Computed values

When TaLaN2O (Fmmm) (+3% axial strain along [100] at fixed cross-section) is calculated with r²SCAN, the hole mass (harmonic mean over directions) is 2.186 m_e, the energy relative to the unstrained cell is 13.24 meV/atom and the uniaxial stress, positive in tension is 10.69 GPa.
When Pd6CoTa (P-6m2) is calculated with GGA-PBEsol, the theoretical band gap is 0.0 eV.
We ran HSE06@PBE on perovskite potassium zinc fluoride (Pm-3m) ((110) in-plane biaxial strain of +2.4%) and found that its theoretical smallest direct gap is 7.514 eV.
We ran HSE06+D3(BJ) on C4H9N7 (P21/m) (at 6 GPa) (remark: doubtful) and found that its hole mass (harmonic mean over directions) is 4.432 m_e.
We ran vdW-DF2 on Sc3SbTe2 (C2/m) (C2/m order) (remark: doubtful: it includes the strain energy of another functional's geometry) and found that its energy relative to the Immm order is -2.025 meV/atom.
When GaIrCaSrO6 (Cm) (uniaxial strain ε = -1% along [001]) is calculated with HSE, the largest spin moment on one atom is 1.228 μB.
We ran r²SCAN on Pd6FeMn2 (Fmmm) (shear strain of +3% between the [100] and [010] directions) (remark: not the ground state) and found that its magnetic moment is 1.5 μB/atom.
When TiP-type HfAs is calculated with GGA-PBEsol, the reflectance at 589 nm is 50.80 %, the refractive index at 589 nm is 2.742, the refractive index at 193 nm is 1.900 and the extinction coefficient at 193 nm is 2.397.
When VBaH6 (R-3) is calculated with DFT-LDA, the density of states within about 0.2 eV of the Fermi level is 0.803 states/eV per atom, the spin polarisation near the Fermi level is 93.67 % and the largest spin moment on one atom is 1.055 μB.
We ran r²SCAN on In4TeS3 (P21) and found that its formation energy is -0.6 eV/atom.
When CdV4O10 (Amm2) (uniaxial strain ε = +1.5% along [001]) is calculated with HSE (remark: doubtful), the theoretical band gap is 1.6 eV.
We ran EAM (force field) on Co7Ni (Fm-3m) and found that its longitudinal speed of sound in a polycrystal is 5.457 km/s, its transverse speed of sound in a polycrystal is 2.686 km/s and its elastic Debye temperature is 402.0 K.